DFT results

| Crystal | Symmetry | Case | Theory | Result |
|---|---|---|---|---|
| In₂Al₄N₃As₃ | P3m1 | - | PET-OMat-S (machine-learned potential) | G_Hill 31.11 GPa; E_Hill 82.92 GPa; second-order elastic constant C11 112.0 GPa; second-order elastic constant C12 53.99 GPa; second-order elastic constant C13 64.30 GPa; second-order elastic constant C33 173.5 GPa |
| SrCd₃Al₂ | P6/mmm | lattice parameters set to SrAg₃Al₂ values | SevenNet-0 (machine-learned potential) | G_Hill 27.77 GPa; E_Hill 75.85 GPa; second-order elastic constant C11 112.1 GPa; second-order elastic constant C12 66.12 GPa; second-order elastic constant C13 87.85 GPa; second-order elastic constant C33 183.6 GPa |
| TaMoW₆ | Cmmm | - | PBEsol | G_Hill 142.6 GPa; E_Hill 370.2 GPa; VRH Poisson's ratio 0.298; longitudinal wave velocity of the polycrystalline aggregate 5.233 km/s; vt (polycrystal) 2.807 km/s; Debye temperature from elastic constants 371.7 K |
| Hf₂ZrSiSe₈ | P4̄2m | - | PBEsol | G_Hill 20.44 GPa; E_Hill 57.15 GPa; second-order elastic constant C11 140.2 GPa; second-order elastic constant C12 76.55 GPa; second-order elastic constant C13 66.73 GPa |